hybrid DFT (HSE06) run on BVO (C2), (100) facet, 12.6 Å thick film finished: surface energy per unit area = 0.31 J/m²
hybrid DFT (HSE06) run on lanthanum titanium trioxide (C2/m), (100) facet, 13.1 Å thick film (remark: doubtful: it includes the strain energy of another functional's geometry) finished: surface energy per unit area = 0.52 J/m²
AM05 run on LaNiCu₂ (P1̄), (001) facet, 12.0 Å thick film (remark: doubtful: it includes the strain energy of another functional's geometry) finished: surface energy per unit area = 1.54 J/m²
PET-MAD-S 1.6 (machine-learned potential) run on V₅GaGe₂ (I4/mcm), (101) facet, 8.5 Å thick film finished: surface energy per unit area = 2.23 J/m²